Compound  Case  Functional  Remark  avg. tail tilt vs. surface normal [degrees]
bare Cu(110) substrate  ordered monolayer of the phosphonic acid C10H6F17O3P (R-PO(OH)2 → RPO3H* + ½ H2, R = 1H,1H,2H,2H-perfluorodecyl), 3.72 molecules per nm², 2 per cell  rev-vdW-DF2  this kind of calculation missed its lab check; such tilts were far too large  25
bare (1̄11)-oriented monoclinic HfO₂ surface  ordered monolayer of the carboxylic acid C7H5F9O2 (R-COOH → RCOO* + H*, R = 1H,1H,2H,2H-perfluorohexyl, H* on a surface anion), 3.44 molecules per nm², 3 per cell  rev-vdW-DF2  this kind of calculation missed its lab check; such tilts were far too large  42.7
bare Pt(111) substrate  ordered monolayer of the phosphonic acid C11H25O4P (R-PO(OH)2 → RPO3H* + ½ H2, R = 11-hydroxyundecyl), 4.28 molecules per nm², 2 per cell  rev-vdW-DF2  this kind of calculation missed its lab check; such tilts were far too large  32
pristine TiN(100)  ordered monolayer of the alkyne C12H5F17 (R-C≡CH → RCC* + ½ H2, R = 1H,1H,2H,2H-perfluorodecyl), 3.74 molecules per nm², 2 per cell  rev-vdW-DF2  this kind of calculation missed its lab check; such tilts were far too large  21
pristine RuAl(110)  ordered monolayer of the alkyne C8H6 (R-C≡CH → RCC* + ½ H2, R = phenyl), 3.19 molecules per nm², 2 per cell  rev-vdW-DF2  this kind of calculation missed its lab check; r2SCAN+rVV10's magnetism here may be an artefact; such tilts were far too large  34